Computed values

Within HISS, an O vacancy near the interface of monoclinic HfO2(001) on amorphous SiO2 (0.5 Å into the monoclinic HfO2 from interface 2) (remark: one site in one model; includes a wider rearrangement of the stack; the same calculation in HSE06 missed its lab check) is found to have an ε(+2/+1) − E_VBM (monoclinic HfO₂) of 3.78 eV and an ε(+1/0) − E_VBM (monoclinic HfO₂) of 3.98 eV.